DFT results

When AlCrV2O8 in #12 is calculated with r²SCAN+U, the lowest optical vibration at Γ is 81 cm⁻¹.
We ran r²SCAN+U on WSi2O6 in C2/c and found that its lowest optical vibration at Γ is 102 cm⁻¹.
We ran r²SCAN+rVV10 on Tl4BaSe7 in #31 and found that its lowest optical vibration at Γ is 14 cm⁻¹ and its highest vibration at Γ, with the longitudinal shift is 211 cm⁻¹.
We ran r²SCAN+U on Na14Cu7Ti5Sn2O28 in C2/m and found that its lowest optical vibration at Γ is 93 cm⁻¹.
When In4Ge4Si4AsP3 in #8 is calculated with r²SCAN+rVV10, the lowest optical vibration at Γ is 57 cm⁻¹, the highest vibration at Γ, with the longitudinal shift is 463 cm⁻¹ and the polar coupling factor 1/ε∞ − 1/ε0 is 0.0096.
When perovskite ScVO3 is calculated with r²SCAN+U, the lowest optical vibration at Γ is 111 cm⁻¹.
We ran r²SCAN+U on NaGdTiMoO6 in #4 and found that its lowest optical vibration at Γ is 80 cm⁻¹.
We ran B3LYP on Li2ZnAl2(CN2)5 in C222 and found that its lowest optical vibration at Γ is 30 cm⁻¹ and its highest vibration at Γ, with the longitudinal shift is 2313 cm⁻¹.
When Gd2CuMnO6 in #11 is calculated with r²SCAN+U, the lowest optical vibration at Γ is 88 cm⁻¹.
We ran r²SCAN on Ag3In8Ga in P422 and found that its lowest optical vibration at Γ is 30 cm⁻¹ and its highest vibration at Γ, without the longitudinal shift is 171 cm⁻¹.
We ran r²SCAN+rVV10 on Hg2MoO4 in P2/c and found that its lowest optical vibration at Γ is 21 cm⁻¹ and its highest vibration at Γ, with the longitudinal shift is 927 cm⁻¹.
When CoTiTa2O8 in #71 is calculated with r²SCAN+U, the lowest optical vibration at Γ is -34 cm⁻¹.